Calculated properties

Crystal  System  Functional  Remark  Segregation energy from a substitutional site in bulk Ru (negative if bound) [eV]
Zr at the (11-23)[1-100] symmetric tilt grain boundary in hcp Ru  substituting for Ru 2.6 Å from the boundary plane, one solute atom per 0.83 nm²  DFT-r2SCAN  this method missed its lab check  -0.27